DFT results

We ran r2SCAN+rVV10 on a Ta atom (in C8H24N4Ta; bonded to 4 N, and to Ge of the surface) of the adsorbed product of the step Ta(NMe2)5 → Ta(NMe2)4* + NMe2* on Ge(100)-p(2×2) (clean, buckled dimers) (adsorption density 0.78 nm⁻²) (remark: the product may have lower forms) and found that its shortest bond length Ta-N is 1.96 Å, its longest bond length Ta-N is 2.14 Å, its bond length Ta-Ge (to the surface) is 2.78 Å and its height above the adsorbate-free surface's top heavy atom is 2.2 Å.
When a surface Ta atom (bonded to 5 N, and to Br of the adsorbate; 0.5 Å below the adsorbate-free surface's top heavy atom; one of 2 alike) beside reacted Br2 (split into 2 × Br (on Ta)) on TaN(100) (cubic, clean, distorted) (adsorption density 0.65 nm⁻²) is calculated with r2SCAN+rVV10 (remark: the thin slab distorts; the surface is metastable, as it has a lower form; other products may be lower), the shortest bond length Ta-N is 2.20 Å, the longest bond length Ta-N is 2.31 Å and the bond length Ta-Br (to the adsorbate) is 2.55 Å.
When a Ta atom (bonded to 5 N, and to O of the surface) of intact adsorbed Ta(NMe2)5 on dried a-SiO$_2$ slab with a free OH coverage of 1.4 nm⁻² and strained Si exposed at the surface (adsorption density 0.69 nm⁻²) is calculated with r2SCAN+rVV10 (remark: one small patch, and a learned potential made the glass; the surface is metastable, as it has a lower form; at best metastable, as a reacted form is lower), the shortest bond length Ta-N is 1.99 Å, the longest bond length Ta-N is 2.28 Å, the bond length Ta-O (to the surface) is 2.18 Å and the height above the adsorbate-free surface's top heavy atom is 1.6 Å.